Calculated properties

| Compound | Case | Functional | Remark | Thermodynamically stable charge state for all Fermi levels in the gap of amorphous InGaZnO$_{4}$ [e] |
|---|---|---|---|---|
| O-deficient site (V_O) with added F close to the a-SiO$_{2}$/a-InGaZnO$_{4}$ interface | 2.2 Å into the amorphous InGaZnO4 from interface 1 | HISS | one site in one model; shallow levels aren't counted | 1 |